Computed values

Zr3Ge3N8 in P-6
functional: r2SCAN+rVV10
conduction-band effective mass: 0.34 m_e

titanium orthosilicate (TiSiO4) in I41md, (100) plane strained biaxially by +0.75%
functional: PBEsol
directional harmonic mean hole mass ⟨1/mh*⟩⁻¹: 1.609 m_e

SnBiSbS4, 2D form
functional: HSE06@PBE
remark: doubtful
electron affinity χ: 5.1 eV

GeSi2O6 in C222, +2% uniaxial deformation along [001]
functional: PBE0@PBE
calculated minimum direct band gap: 6.935 eV

BaHfAsBi in R3m
functional: PET-MAD-S 1.6 (machine-learned potential)
volume per atom: 30 A^3/atom

SnGe3Si2N8 in Pm
functional: PBE+D3(BJ)
calculated energy gap: 2.2 eV

Hg2Zn2S3Se in Pm, on the lattice of Cd2Zn2S3Se
functional: PBE
remark: doubtful: the gap is so narrow that the bands may be crossed or inverted
calculated minimum direct band gap: 0.078 eV

AlBN2 in P3m1, (0001) plane strained biaxially by +2%
functional: PBEsol
remark: without LO-TO splitting
highest phonon wavenumber at q = 0 (without LO–TO splitting): 1016 cm-1

CdHgTe2 in R3m, +4.5% uniaxial deformation along [0001]
functional: Stillinger-Weber (force field)
energy difference ΔE with respect to the unstrained lattice: 11.13 meV atom⁻¹
axial stress under uniaxial loading (tensile positive): 2.380 GPa

BaCaF2Cl2 in P4mm, -0.8% uniaxial deformation along [001]
functional: PW91
calculated minimum direct band gap: 5.036 eV

Ba3ZrTi2O9 in Pmm2, +1% uniaxial deformation along [001]
functional: PET-OMAD-S (machine-learned potential)
energy difference ΔE with respect to the unstrained lattice: 0.580 meV atom⁻¹
axial stress under uniaxial loading (tensile positive): 1.353 GPa

InBN2 in P-6m2
functional: vdW-DF-cx
volume per atom: 14 A^3/atom

Sr2Tl2NP in Pmmm, under 2 GPa
functional: r2SCAN
volume per atom: 27 A^3/atom

copper monoselenide (CuSe) in P4/nmm, uniaxial strain ∥ [100]: -2.25%, transverse dimensions constant
functional: PBE+D3(BJ)
density of states within about 0.2 eV of the Fermi energy: 0.657 states/eV per atom
⟨vF⟩: 4.879 10⁵ m/s
energy difference ΔE with respect to the unstrained lattice: 2.747 meV atom⁻¹
axial stress under uniaxial loading (tensile positive): -1.922 GPa

TaW2Mo in P2/m
functional: SevenNet-0 (machine-learned potential)
volume per atom: 17 A^3/atom

Cs4ZnHgCl8 in Pm
functional: vdW-DF-cx
formation enthalpy: -1.9 eV atom⁻¹